DFT results

- wurtzite GaN, silver interstitial (Agᵢ), charge +1, atom: Ag with 5 N at 2.06 to 2.55 Å and 5 Ga at 2.29 to 2.57 Å, part of the defect: PBEsol ΔSCF on r2SCAN geometries (remark: such values missed their lab check, which had only other elements) core-level Ag 3d binding-energy shift (relative to Ag on Ga's site at charge -2) 3.27 eV
- ZnO:H (P6_3mc, N_H = 5.9×10²⁰ cm⁻³, substitutional on 1.39% of the O sublattice), regularly spaced neutral dopants, constrained to the pristine r2SCAN cell, no SO coupling: r2SCAN meta-GGA (remark: not checked against measurements) dopant scattering potential for electrons (rms matrix element times cell volume, between states 0.40 Å⁻¹ apart and 0.54 eV from the band edge) 130 eV Å³
- beta-Ga2O3 in C2/m, Zr on Ga's site next to a vacancy of Ga, on the Ga site with 4 O neighbours at a mean 1.84 Å and the Ga site with 6 O neighbours at a mean 2.00 Å, net spin 1 μB at charge -1 and 0 μB at charge -2, in a metastable form at charge -1 and -2: DD-r2SCAN (remark: one charge is never the lowest (negative U)) mass-weighted displacement ΔQ between the charge states (-1/-2) 2.44 amu^½ Å, largest displacement of an atom between the charge states (-1/-2) 0.18 Å
- Si(100)-(2×1), with one H on each dimer atom, etch step (*Si)2(*SiH)SiI + I2(g) → (*Si)(*SiH)SiI2 + *SiI (I2 breaking the Si-Si back bond), 1.18 nm² cell: transition-state theory on HSE06-D3(BJ)//r2SCAN+rVV10 with a ωB97M-V cluster correction (remark: r2SCAN+rVV10 missed its lab check on barriers; a lower path may exist) log10 of the rate of crossing the barrier in s⁻¹ (from the gas at 1 Torr, per free site, 25 °C) -20.1, log10 of the rate of crossing the barrier in s⁻¹ (from the gas at 1 Torr, per free site, 250 °C) -10.8, log10 of the rate of crossing the barrier in s⁻¹ (from the gas at 1 Torr, per free site, 600 °C) -5.7, log10 of the rate constant of crossing the barrier in s⁻¹ (from the adsorbed state, 25 °C) -16.4, log10 of the rate constant of crossing the barrier in s⁻¹ (from the adsorbed state, 250 °C) -4.1, log10 of the rate constant of crossing the barrier in s⁻¹ (from the adsorbed state, 600 °C) 2.4
- CH₃CH₂OH(a) → CH₂CH₂OH(a) + H(a) on Ru(0001) precovered with 1.3 1,5-COD/nm², 1.59 nm² cell, cod: 1,5-cyclooctadiene: RPBE//rev-vdW-DF2 reverse activation barrier from the separately adsorbed products 0.72 eV
- wurtzite CdSe, platinum interstitial (Ptᵢ), μi = μi(pure element) for every species: r2SCAN+rVV10 with HSE06 band edges (remark: a lower state may be missing; not checked against measurements) formation energy with Fermi level in mid gap 1.72 eV, most stable charge with Fermi level in mid gap 0.00 e
- InMe3 adsorbed on bare amorphous Al2O3, coverage 0.90 per nm², reacted: split into InC2H6 (on O) and CH3 (on Al), 1 In-C bond opened: ωB97M-V//r2SCAN+rVV10 (remark: not checked against measurements; one small patch, and a learned potential made the glass; other products may be lower) reactive adsorption energy from the gas (negative if exothermic) -2.31 eV
- HfSiO₄ in I4₁/amd, tetragonal, lanthanum-for-hafnium substitution neighboring a hydrogen interstitial (La_Hf–Hᵢ), defect charge +1, electron spin 1/2, point symmetry ~C1: PBEsol on HSE06 geometries (remark: the defect's images may have set the spin's place) net spin on all the H atoms 0.00 electrons, net spin on all the Hf atoms -0.01 electrons, net spin on all the La atoms 0.01 electrons, net spin on all the O atoms 1.01 electrons, net spin on all the Si atoms -0.01 electrons